Calculated properties

Compound  Space group  System  Theory  Remark  Result
(100) Li$_3$PS$_4$ surface  I$\bar{4}$2m, no. 121  slab thickness = 5.5 Å  r2SCAN meta-GGA  doubtful: it includes the strain energy of another functional's geometry  surface energy 0.5 J/m2
La2B4O8BrCl  P1  -  DFT (PBEsol)  doubtful  hole mass (harmonic mean over directions) 2.183 m_e